AgLuS2 (space group I4_1md); PET-MAD, in a cluster expansion on structures that the potential relaxed and DFT didn't; disordering temperature from a cluster expansion fitted to a machine-learning potential: 954 K; complete disordering temperature (MLIP-based cluster expansion): 994 K; antisite fraction at 1000 K from an MLIP-based cluster expansion: 50 %; cluster-expansion ordering energy based on a machine-learned interatomic potential: 51 meV atom⁻¹